First-principles data

According to MACE-MPA-0 (machine-learned potential), BaSr₂TiAl₂O₉ (space group P3̄m1, trigonal) has an enthalpy of formation of -2.91 eV atom⁻¹.
According to GGA-PBEsol, Cu₂ZnSiSe₂Te₂ (space group Fmm2, orthorhombic) has an enthalpy of formation of -0.24 eV atom⁻¹.
According to MACE-MPA-0 (machine-learned potential), V₃PdCu (space group I4mm, tetragonal) has an enthalpy of formation of -0.10 eV atom⁻¹.
According to r²SCAN, Ba2SrMg (space group P4mm) has an enthalpy of formation of -0.01 eV atom⁻¹.